* the gas-phase reaction Al(N(CH3)2)2(Me-amd) → Al(N(CH3)2)(Me-amd) + N(CH3)2, Me-amd: N,N'-dimethylacetamidinate: a collision-limit estimate on PBE0-D3(BJ) with Lindemann falloff (remark: not checked against measurements) log₁₀ kub (s⁻¹), upper bound at T = 300 °C and p(N2) = 100 Pa -13.5
* the gas-phase reaction CH3C(CH3)C(CH3)CH3 → CH3C(CH3)CCH3 + CH3: a collision-limit estimate on CCSD(T)//PBE0-D3(BJ) with Lindemann falloff (remark: not checked against measurements) log₁₀ kub (s⁻¹), upper bound at T = 300 °C and p(N2) = 100 Pa -17.0
* gas-phase reaction Ir(CH2CHCHCH2)Cp → Ir(CH2CHCHCH)Cp + H: a collision-limit estimate on PBE0-D3(BJ) with Lindemann falloff (remark: not checked against measurements) log₁₀ kub (s⁻¹), upper bound at T = 300 °C and p(N2) = 100 Pa -19.2
* gas-phase reaction SiH3CH3 → SiH2CH3 + H: a collision-limit estimate on r2SCAN-D4//PBE0-D3(BJ) with Lindemann falloff (remark: not checked against measurements) log₁₀ kub (s⁻¹), upper bound at T = 300 °C and p(N2) = 100 Pa -16.4
* gas-phase reaction H2O2 → 2 OH: a collision-limit estimate on ωB97M(2)//PBE0-D3(BJ) with Lindemann falloff (remark: not checked against measurements) log₁₀ kub (s⁻¹), upper bound at T = 300 °C and p(N2) = 100 Pa -8.3
* gas-phase reaction HfCp2Cl2 → HfCp2Cl + Cl: a collision-limit estimate on ωB97M-V//PBE0-D3(BJ) with Lindemann falloff (remark: not checked against measurements) log₁₀ kub (s⁻¹), upper bound at T = 300 °C and p(N2) = 100 Pa -24.2
* gas-phase reaction Co(CO)3(NO) → Co(CO)3 + NO: a collision-limit estimate on r2SCAN-D4//PBE0-D3(BJ) with Lindemann falloff (remark: not checked against measurements; the program warned about an electronic state) log₁₀ kub (s⁻¹), upper bound at T = 300 °C and p(N2) = 100 Pa -5.2
* the gas-phase reaction Ti(CH3)Cl3 → TiCl3 + CH3: a collision-limit estimate on PBE0-D3(BJ) with Lindemann falloff (remark: not checked against measurements) log₁₀ kub (s⁻¹), upper bound at T = 300 °C and p(N2) = 100 Pa -2.3
* gas-phase reaction TiBr3 → TiBr2 + Br: a collision-limit estimate on r2SCAN-D4//PBE0-D3(BJ) with Lindemann falloff (remark: not checked against measurements) log₁₀ kub (s⁻¹), upper bound at T = 300 °C and p(N2) = 100 Pa -21.1
* gas-phase reaction CH3C(CH2)OH → CH3C(CH2)O + H: a collision-limit estimate on ωB97M-V//PBE0-D3(BJ) with Lindemann falloff (remark: not checked against measurements) log₁₀ kub (s⁻¹), upper bound at T = 300 °C and p(N2) = 100 Pa -15.0
* gas-phase reaction AlH2(acac) → AlH2 + acac, acac: acetylacetonate: a collision-limit estimate on CCSD(T)//PBE0-D3(BJ) with Lindemann falloff (remark: not checked against measurements) log₁₀ kub (s⁻¹), upper bound at T = 300 °C and p(N2) = 100 Pa -31.8
* the gas-phase reaction Ti(CH3CH(CH3)O)4 → Ti(CH3CH(CH3)O)3(CH3CHO) + CH3: a collision-limit estimate on ωB97M(2)//PBE0-D3(BJ) with Lindemann falloff (remark: not checked against measurements) log₁₀ kub (s⁻¹), upper bound at T = 300 °C and p(N2) = 100 Pa -12.4
* gas-phase reaction cyclo[CH(SiI3)CHCHCHCH] → Cp + SiI3: a collision-limit estimate on PBE0-D3(BJ) with Lindemann falloff (remark: not checked against measurements) log₁₀ kub (s⁻¹), upper bound at T = 300 °C and p(N2) = 100 Pa -4.2
* gas-phase reaction SiHCl3 → SiCl3 + H: a collision-limit estimate on PBE0-D3(BJ) with Lindemann falloff (remark: not checked against measurements) log₁₀ kub (s⁻¹), upper bound at T = 300 °C and p(N2) = 100 Pa -17.6
* the gas-phase reaction WO2Br2 → WOBr2 + O: a collision-limit estimate on CCSD(T)//PBE0-D3(BJ) with Lindemann falloff (remark: not checked against measurements; a ground state's spin is unsure) log₁₀ kub (s⁻¹), upper bound at T = 300 °C and p(N2) = 100 Pa -43.9
* gas-phase reaction MoOBr3 → MoBr3 + O: a collision-limit estimate on ωB97M-V//PBE0-D3(BJ) with Lindemann falloff (remark: not checked against measurements) log₁₀ kub (s⁻¹), upper bound at T = 300 °C and p(N2) = 100 Pa -35.1